DFT results

cubic indium(III) phosphide in No. 216, point defect W_i, best-case growth conditions for incorporation, μ_W = -0.16 eV with the elemental standard state as zero by r2SCAN+rVV10 with HSE06 band edges (remark: a lower state may be missing; not checked against measurements) -> formation energy with Fermi level at valence band top (charge +3) 3.22 eV, formation energy with Fermi level at valence band top (charge +2) 3.66 eV, formation energy with Fermi level at valence band top (charge +1) 4.52 eV, formation energy with Fermi level in mid gap 5.07 eV
Ir3Y5 in No. 193, r²SCAN geometry by LAK + Boltzmann transport with a constant relaxation time (remark: the same calculation in r2SCAN missed its lab check on Hall coefficients for a constant mean free path; the structure isn't fully relaxed; the mean Hall coefficient's sign depends on the scattering that is assumed) -> ordinary weak-field Hall coefficient at 295 K (negative if electron-like) (field along a) 2.50 ×10⁻¹⁰ m³/C, ordinary weak-field Hall coefficient at 295 K (negative if electron-like) (field along c) -1.84 ×10⁻¹⁰ m³/C, ordinary weak-field Hall coefficient at 295 K (negative if electron-like) (averaged over directions) 1.05 ×10⁻¹⁰ m³/C
pair of neutral Li and Y atoms in vacuum, lowest state found, impact parameter b = 0, vs. E_cm by scalar-relativistic Hartree-Fock (remark: not checked against measurements) -> distance of closest approach (at 1 eV) 2.064 Å, distance of closest approach (at 3 eV) 1.707 Å, distance of closest approach (at 10 eV) 1.331 Å, distance of closest approach (at 30 eV) 1.038 Å, distance of closest approach (at 100 eV) 0.729 Å, distance of closest approach (at 300 eV) 0.502 Å
α-AlF3(01-12) with one added AlF3 unit, reaction Al(acac)2* + F* → AlF(acac)2(g) at the added Al atom (originally bonded to 5 F), 1.92 nm² cell by HSE06-D3(BJ)//r2SCAN+rVV10 (remark: not checked against measurements; a state may be metastable) -> desorption energy of the etch product 3.52 eV
reaction Mo(N(CH3)2)4* → Mo(CH3NCH2)(N(CH3)2)3* + H* on Mo(110) precovered with 1.7 N(CH3)2 per nm², periodic surface cell of 1.75 square nanometres by RPBE//rev-vdW-DF2 (remark: the reactant is unbound in this method, so this means little) -> activation barrier from the adsorbed reactant 0.50 eV
gas-phase reaction Ti(vinyl)4 → Ti(vinyl)3 + vinyl by PBE0-D3(BJ) (remark: not checked against measurements) -> bond dissociation enthalpy at 298 K 243.6 kJ/mol, reaction entropy at 298 K and 1 bar 146 J/(mol K)
an adlayer of TaCp on Si-terminated TaSi2(10-12), 1.53 nm² cell by optB88-vdW//rev-vdW-DF2 (remark: not checked against measurements; the surface itself rearranges; a forced packing, past saturation) -> mean formation energy per adsorbate (4.6 per nm², against Ta(s), CH4(g) and H2(g)) 4.93 eV, mean formation energy per adsorbate (5.2 per nm², against Ta(s), CH4(g) and H2(g)) 5.67 eV
amorphous SiO2 with a methylated surface, used as a model of SiOCH, having 2.8 Si-CH3 and 1.4 OH per square nanometer, RuO4 adsorbed on a full inhibitor layer of butyl(dimethylamino)dimethylsilane (bound by SiMe2(nBu)(NMe2) + H* → SiC6H15* + C2H7N; 0.7 per nm²), 1.45 nm² periodic slab model by r2SCAN+rVV10 (remark: not checked against measurements; one patch of a glass that a learned potential made; the slab may have a lower form) -> molecular adsorption energy (negative if bound) -0.52 eV
monoclinic HfO2(001) between TaC(001) electrodes, O atom (bonded to 4 Hf at 2.07 to 2.36 Å; 5.0 Å into the monoclinic HfO2(001) from the electrode's outer plane) in a stack by PBEsol ΔSCF on r2SCAN geometries (remark: atoms' shifts narrowly missed their lab check; one small model of the interface; the shift's zero is unsure by a few tenths of an eV) -> core-level O 1s binding-energy shift (relative to the mean line 3 to 5.5 Å from the metal in the monoclinic HfO2(001)) 0.33 eV, initial-state part of the O 1s shift (relative to the mean line 3 to 5.5 Å from the metal in the monoclinic HfO2(001)) 0.33 eV, final-state (screening) part of the O 1s shift (relative to the mean line 3 to 5.5 Å from the metal in the monoclinic HfO2(001)) 0.00 eV
homogeneous gas-phase reaction of MoO2Br2 with SiH3N(CH3)2 producing MoO2(N(CH3)2)Br with release of SiH3Br by transition-state theory with Eckart tunneling on ωB97M-V//ωB97X-D3(BJ) (remark: not checked against measurements) -> log10 of the rate constant in cm³ molecule⁻¹ s⁻¹ (100 °C, high-pressure limit) -20.1, log10 of the rate constant in cm³ molecule⁻¹ s⁻¹ (200 °C, high-pressure limit) -19.3, log10 of the rate constant in cm³ molecule⁻¹ s⁻¹ (300 °C, high-pressure limit) -18.7, log10 of the rate constant in cm³ molecule⁻¹ s⁻¹ (400 °C, high-pressure limit) -18.3
2H-aluminum nitride, nearest-neighbor O_N–v_Al pair, charge -2, atom: N with 3 Al at 1.78 to 1.80 Å, 2.1 Å from the defect by PBEsol ΔSCF on r2SCAN geometries (remark: such values missed their lab check) -> core-level N 1s binding-energy shift (relative to the perfect crystal) -2.52 eV
(Zn, Ta)-codoped w-AlN with Zn on 16.7% and Ta on 8.33% of cation sites, zero external stress, random alloy modelled by one Al36Zn8Ta4N48 SQS, no domain walls by r2SCAN meta-GGA (remark: not checked against measurements) -> piezoelectric constant e33 1.49 C/m², piezoelectric constant e31 -0.48 C/m², piezoelectric constant e15 -0.25 C/m², piezoelectric constant e31,f of a clamped film -0.98 C/m²
the gas-phase ion-pair formation e⁻ + HNO3 → HONO⁺ + O⁻ + e⁻, parent molecule: nitric acid by ωB97M-V//ωB97X-D3(BJ) (remark: not checked against measurements) -> thermochemical threshold energy at 0 K 12.49 eV
amorphous multicomponent oxide with In, Ga and Zn cations in a mole ratio of 1:1:4, O atom (bonded to 2 Ga and 1 Zn; to 1 Ga and 2 Zn without the defect; 2.17 Å from the defect) at an O vacancy holding two H (charge 0; as two H on metals; the missing O was bonded to 2 Ga and 1 Zn; nearest metals Zn at 1.9 Å, Ga at 1.9 Å, Ga at 2.1 Å, Ga at 3.0 Å and Ga at 3.1 Å) by r2SCAN meta-GGA (remark: such values missed their lab check; a learned potential made the glass; includes a lasting rearrangement of the glass) -> quadrupole coupling C_Q of ¹⁷O 4.76 MHz, field-gradient asymmetry η 0.42
wurtzite zinc(II) oxide, point defect Mg_Zn, neutral defects, 1 × 10²⁰ cm⁻³, directionally averaged by HSE06 (partly with r2SCAN force constants) + T-matrix and Boltzmann transport (remark: the same calculation in r2SCAN missed its lab check) -> reduction of the lattice thermal conductivity at 300 K 9.3 %, added thermal resistivity at 300 K 1.9 m K/kW
aluminum (Al) in No. 225, cleavage through a sheet of Si on Al sites in the (111) plane, 3.63 Si atoms/nm² (1 per 4 primitive surface cells), charge-neutral supercell, cleaved between atomic layers 2.30 Å apart by r2SCAN meta-GGA -> rigid separation energy (rigidly separated, far apart) 1.812 J/m²
Mo(CO)6 on a TiN(111) slab whose next N layer is fully exchanged for O, molecular adsorption, coverage 1.08 nm⁻² by r2SCAN+rVV10 (remark: an idealized termination) -> net Bader charge on the adsorbate -0.01 e, work function change on adsorption -0.04 eV
nitrogen substituted for oxygen at the head-to-tail 90° domain wall on the (011) plane of Hf0.5Zr0.5O2 (space group Pca2_1), a twin that exchanges b and c, by the operation (a,c,b), cations ordered in planes that alternate along a, charge -1, defect at (0.25, 0.75, 0.75) of the non-polar parent's cell, 3-fold O site, one defect per 75 Å² of wall by HSE06 on r2SCAN+rVV10 geometries (remark: not checked against measurements; the periodic cell distorts the wall's potential step; the wall slides freely from some places; uncorrected for its images' field, which can attract the wall) -> binding energy to the wall (positive if they attract) 0.130 eV
cobalt monosilicide (CoSi) in No. 198, off-center H on Co's site by r2SCAN meta-GGA -> relaxation volume (216-site supercell) -0.4 Å³, distance from the defect atom to the nearest Co atom 1.60 Å, displacement of the H defect atom from the center of its site 1.39 Å, Bader charge of the H defect atom -0.20 e
non-polar orthorhombic (Pbcn) HfO2 with N on 3.12% of the anion sites and compensating vacancies on 1.56% of the O sites, stress-free, Hf32O61N2 cell by r2SCAN+rVV10 -> effective coordination number of Hf 5.7, mean bond length of Hf 2.080 Å, effective coordination number of O 2.9, mean bond length of O 2.083 Å, effective coordination number of N 2.8, mean bond length of N 2.007 Å
reaction C2H4* → 2 CH2* on Al-terminated γ-TiAl(110) by rev-vdW-DF2 (remark: this method missed its lab check) -> activation barrier from the adsorbed reactant 0.91 eV, energy of the transition state relative to the gas-phase reactant 0.61 eV
pair of neutral Ca and Au atoms in vacuum, lowest-energy electronic solution found by scalar-relativistic r2SCAN -> energy of the next electron configuration found above the lowest (1.2 Å apart) 0.94 eV, energy of the next electron configuration found above the lowest (1.3 Å apart) 0.65 eV, energy of the next electron configuration found above the lowest (1.4 Å apart) 0.35 eV, energy of the next electron configuration found above the lowest (1.5 Å apart) 0.07 eV, energy of the next electron configuration found above the lowest (1.6 Å apart) 0.19 eV, energy of the next electron configuration found above the lowest (1.8 Å apart) 0.63 eV
amorphous multicomponent oxide with In, Ga and Zn cations in a mole ratio of 5:1:3, O atom (neighbours Ga at 1.85 Å (which has 4 O), Ga at 1.86 Å (4 O), In at 2.20 Å (6 O)), defect-free, melt-quenched sample 2, broadened by 1 eV, energy scale aligned to the experimental peak of ZnO by r2SCAN with a full core hole (remark: not checked against measurements; a learned potential made the glass) -> peak cross-section of the O K-edge absorption (1st of 2 peaks) 1.06 Mb, peak cross-section of the O K-edge absorption (2nd of 2 peaks) 0.35 Mb
AlSb in F-43m, interstitial Cr by HSE06 hybrid DFT -> distance from the Cr atom to its nearest neighbour, Al (charge +1) 2.75 Å